First-principles data

r²SCAN on HSE06 geometries predicts that N in an interstitial position in monoclinic ZrO2 in P21/c, #14 (charge 0, spin 1/2, about C1 symmetry, nucleus: Zr with 7 O at 2.08 to 2.32 Å and 1 N at 2.22 Å, 2.22 Å from the atom with the most spin) (remark: this charge is never the stable one; the isotropic part lacks core polarization; in a test radical the isotropic part was over 25% off the all-electron value) has an anisotropic component (A∥ − A_iso)/2 of the ⁹¹Zr hyperfine tensor of -0.17 MHz.